We ran r²SCAN+rVV10 on CaB5O8(OH)·H2O [P21/c] and found that its shear modulus G is 30.1 GPa, its E is 75.8 GPa, its Poisson's ratio is 0.26, its volumetric mass density is 2.39 g/cm^3, its incompressibility K is 46.8 GPa and its universal anisotropic index is 7.3.

We ran r²SCAN on Ca2Pt2O7 [Fd-3m] and found that its optical reflectivity R at 450 nm is 24 %, its optical reflectivity R at 550 nm is 17 %, its optical reflectivity R at 633 nm is 14 % and its optical reflectivity R at 650 nm is 13 %.

When Al2Ga2GeO8 [C2/m] is calculated with r²SCAN, the Ga 4s orbital occupancy per atom is 0.5, the mean energy of the filled gallium 4s states measured from the valence band edge is -5.85 eV, the Ga 4p orbital occupancy per atom is 0.7, the mean energy of the filled gallium 4p states measured from the valence band edge is -3.74 eV, the Al 3p orbital occupancy per atom is 0.6 and the mean energy of the filled aluminum 3p states measured from the valence band edge is -3.74 eV.

We ran r²SCAN on AgCeMg [P-62m] and found that its d ln M/d ln V is 0.49 and its incompressibility K is 49.5 GPa.

We ran HSE06 on F6MoRbSr [Imma] and found that its maximum absolute local magnetic moment on Mo (atomic-sphere integration) is 1.71 Bohr magnetons.

When Se4Sr2Zr [Pbam] is calculated with r²SCAN+rVV10, the energy above the convex hull is 34 meV atom⁻¹, the atomization energy per atom is 4.96 eV atom⁻¹ and the volumetric mass density is 4.91 g/cm^3.

We ran r²SCAN on FeN2Sr2 [P-1] and found that its Fe 3d orbital occupancy per atom is 6.4, its mean energy of the filled iron 3d states measured from the valence band edge is -2.79 eV, its N 2p orbital occupancy per atom is 4.6 and its mean energy of the filled nitrogen 2p states measured from the valence band edge is -2.87 eV.

We ran r²SCAN on Ni2RuS4 [Imma] and found that its Ni 3d projected DOS at the Fermi level (states/eV per Ni atom) is 0.59, its Ru 4d projected DOS at the Fermi level (states/eV per Ru atom) is 0.75 and its S 3p projected DOS at the Fermi level (states/eV per S atom) is 0.39.

When ordered K0.5Li0.5BeF3 [C2/c] is calculated with r²SCAN shifted to the HSE06 gap, the n(0) is 1.37, the electronic part of the relative permittivity (εel) is 1.89, the real part of the complex refractive index at 589 nm is 1.38, the long-wavelength birefringence is 0.003, the 589 nm birefringence is 0.003 and the Vd is 140.

We ran r²SCAN on Cd2CuO8P2 [P-1] and found that its shear modulus G is 29.6 GPa, its E is 79.4 GPa, its Poisson's ratio is 0.34, its volumetric mass density is 4.83 g/cm^3, its incompressibility K is 76.6 GPa and its universal anisotropic index is 1.3.

We ran r²SCAN on CuNi4Pd5 [P4/mmm] and found that its interband contribution to ε2 at 3 eV is 10 and its interband contribution to ε2 at 5 eV is 4.9.

We ran r²SCAN on LaRuSn [C2/m] and found that its DOS at EF with SOC is 0.39 per eV per atom.

We ran r²SCAN on cubic KCdF3 [Pm-3m] and found that its NN Cd–F separation is 2.19 Å and its NN K–F separation is 3.10 Å.

When FePtAl2 [Fm-3m] is calculated with r²SCAN, the color coordinate L* is 81, the CIELAB a* is -2, the CIE b* is 8 and the CIELAB chroma C* is 8.

When Ca5ClO12P3 [P63/m] is calculated with r²SCAN, the conduction-band density-of-states effective mass is 0.54 mₑ, the effective density of states in the conduction band at room temperature is 9.8e+18 cm⁻³, the energy offset of the second conduction band from the first is 0.24 eV, the effective mass (holes) is 4.7 mₑ, the m*_DOS,h is 7.5 mₑ and the hole effective density of states (Nv) at room temperature is 5.2e+20 cm⁻³.

When Ca6Pd5 [Immm] is calculated with r²SCAN, the average Bader volume per Ca atom is 14.8 Å^3 and the average Bader volume per Pd atom is 34.1 Å^3.

Measurements on TaSe2 (phase not stated) find a band gap of 0 eV (a metal, no gap). We ran HSE06 on 4Hc-tantalum(IV) selenide and found that its calculated E_gap is 0.00 eV.

We ran r²SCAN on AgFeSn4 [I4/mcm] and found that its average Fe Bader charge is 0.00 e, its average Ag Bader charge is -0.23 e and its average Sn Bader charge is 0.06 e.

When Fe2PdSe4 [C2/m] is calculated with HSE06, the calculated E_gap is 0.00 eV.

We ran r²SCAN on PrAgOSe [P4/nmm] and found that its mh (∥ ab) is 0.60 mₑ and its effective mass of holes in the c direction is 1.5 mₑ.

We ran r²SCAN on AlNb [P21/m] and found that its NN Nb–Al separation is 2.71 Å.

When Ag4Al8Y [I4/mmm] is calculated with r²SCAN, the average Bader volume per Y atom is 17.1 Å^3, the average Bader volume per Ag atom is 23.0 Å^3 and the average Bader volume per Al atom is 14.6 Å^3.

When AgMgO6Pt2 [Cmmm] is calculated with r²SCAN, the Ag 4d orbital occupancy per atom is 9.4, the mean energy of the filled silver 4d states measured from the valence band edge is -4.53 eV, the Pt 5d orbital occupancy per atom is 7.6, the mean energy of the filled platinum 5d states measured from the valence band edge is -4.45 eV, the O 2p orbital occupancy per atom is 5.0 and the mean energy of the filled oxygen 2p states measured from the valence band edge is -4.63 eV.

When barium iridium trioxide [P63mc] is calculated with r²SCAN, the optical reflectivity R at 450 nm is 16 %, the optical reflectivity R at 550 nm is 11 %, the optical reflectivity R at 633 nm is 11 % and the optical reflectivity R at 650 nm is 15 %.